First-principles data

compound, symmetry, system, theory, remark, result
Sr₂Hf₃S₈ (strontium hafnium sulfide), No. 12, at a pressure of 2 GPa, DD-r2SCANH, -, calculated band gap 3.01 eV
ordered Cd₀.₂₅Hg₀.₅Zn₀.₂₅Te, No. 115, "ε_biax = +2% in the (110) plane, all other strains zero", PBEsol+D3, -, "energy relative to the unstrained cell 7.231 meV/atom; mean in-plane stress, positive in tension 1.817 GPa"
AuCl, I41/amd, -, r²SCAN, -, hole mass (harmonic mean over directions) 0.509 m_e
ordered Sn₀.₇₅Ge₀.₂₅O₂, No. 115, -1% (110) biaxial strain, r2SCAN+D3(BJ)-ATM, without LO-TO splitting, top optical phonon 803 cm⁻¹
AgHTe, P21/m, -, vdW-DF3-opt2, -, lowest optical phonon at the zone centre (negative if imaginary) 61.25 cm⁻¹
ordered Mg₀.₂Zn₀.₈Se₀.₄Te₀.₆, No. 160, "uniaxially strained by +2% along [11̄00], zero transverse strain", SevenNet-l3i5 (machine-learned potential), -, "energy relative to the unstrained cell 2.603 meV/atom; uniaxial stress, positive in tension 1.465 GPa"
intermetallic Zn₂Sn, No. 225, -, LDA, without LO-TO splitting, top optical phonon 152 cm⁻¹
In2NAs, P3m1, "+3% biaxial strain in the (10-10) plane, other dimensions held", HSE06, -, density of states within about 0.2 eV of the Fermi level 0.134 states/eV per atom
TiSi₄C₅, No. 156, -, GFN1-xTB (tight binding), -, volume 11.3 Å³ per atom
KAgAlGaS₄, No. 82, -, SevenNet-0 (machine-learned potential), -, volume 24.6 Å³ per atom
Rb₂SeO₂F₄, No. 139, -, r2SCAN+D3(BJ), -, static permittivity 4.8
Na₂MgSnSe₄ (sodium magnesium tin selenide), No. 82, at a pressure of 1.5 GPa, GGA-PBEsol, -, static permittivity 10.8
Sc2GeS, R-3m, -, PET-OMAD-S (machine-learned potential), -, elastic constant C44 76.08 GPa; Poisson's ratio (Hill average) 0.267; longitudinal speed of sound in a polycrystal 5.850 km/s; transverse speed of sound in a polycrystal 3.298 km/s; elastic Debye temperature 411.6 K
ordered Ga₀.₄Al₀.₆P₀.₈As₀.₂, No. 44, -2.4% (010) biaxial strain, HISS, -, calculated smallest direct gap 2.244 eV
MgCdZnO₃ (magnesium cadmium zinc oxide), No. 156, uniaxial [11̄00] strain of +0.75%, GGA-PBEsol, -, "energy relative to the unstrained cell 0.147 meV/atom; uniaxial stress, positive in tension 0.648 GPa"
SnGe₇Si₄, No. 1, -, r²SCAN, -, volume 22.7 Å³ per atom